Computed values

Ir2GaAs [P-6m2, #187] by GGA-PBEsol → density of states within about 0.2 eV of the Fermi energy 0.369 states/eV per atom, average Fermi velocity 7.705 10⁵ m/s
Ga3AsSb2 [P3m1, #156], (0001) in-plane biaxial strain of +2% by MS2 → density of states within about 0.2 eV of the Fermi energy 0.028 states/eV per atom
AsTe [Fm-3m, #225], ε_[111] = +1.6%, uniaxial by GGA-PBE (remark: doubtful) → density of states within about 0.2 eV of the Fermi energy 0.573 states/eV per atom, average Fermi velocity 14.24 10⁵ m/s
PtCu2Al3 [P4/mmm, #123], sheared by +3.38% between the [001] and [100] axes by GGA-PBE → density of states within about 0.2 eV of the Fermi energy 0.263 states/eV per atom
HgRuP2 [R3m, #160], at p = 1.5 GPa by revPBE → density of states within about 0.2 eV of the Fermi energy 0.752 states/eV per atom, average Fermi velocity 3.912 10⁵ m/s
zirconium trichloride (ZrCl3) [P63/mcm, #193], (0001) in-plane biaxial strain of +1.6% by LDA (VWN) (remark: doubtful: the k-points may have missed a band edge, or a crossing of bands) → density of states within about 0.2 eV of the Fermi energy 0.359 states/eV per atom
TiCoCuAl [Pmmm], on the lattice of TiCoPtAl by GGA-PBEsol → density of states within about 0.2 eV of the Fermi energy 0.904 states/eV per atom, average Fermi velocity 2.943 10⁵ m/s, largest on-site spin moment 0.000 μ_B
BiPd [P63/mmc] by GGA-PBE → density of states within about 0.2 eV of the Fermi energy 0.488 states/eV per atom, average Fermi velocity 8.527 10⁵ m/s, relative energy E_rel (reference: Cmc21 structure) -9.97 meV per atom